DFT results

Within DFT-HSE06, GaRh₆Mo in P4/mmm is found to have a ΔE_f of -0.44 eV atom⁻¹. Sn₃Cd₃S₂Se₄ in P3̄m1 was studied in MS-B86bl (remark: doubtful: it includes the strain energy of another functional's geometry), where its ΔE_f equals -0.36 eV atom⁻¹. B₂Al₂P₃Sb in R3m was studied in DFT (LDA), where its ΔE_f equals -0.08 eV atom⁻¹. HfScCu in P4/nmm was studied in revTPSS (remark: doubtful: it includes the strain energy of another functional's geometry), where its ΔE_f equals -0.11 eV atom⁻¹.